{"formula": "Mg6SeS2Te3", "sg": "P31m", "xc": "DFT (PBEsol)", "enthalpy of formation [eV per atom]": -1.04}
{"formula": "YMg5", "sg": "P4/mmm", "xc": "DFT (r2SCAN)", "enthalpy of formation [eV per atom]": -0.05}
{"formula": "Sn3Ge2Si", "sg": "I-4m2", "xc": "DFT (r2SCAN)", "enthalpy of formation [eV per atom]": 0.08}
{"formula": "Ni3RuLa2Si4", "sg": "P-4m2", "xc": "MACE-MPA-0 (machine-learned potential)", "enthalpy of formation [eV per atom]": -0.81}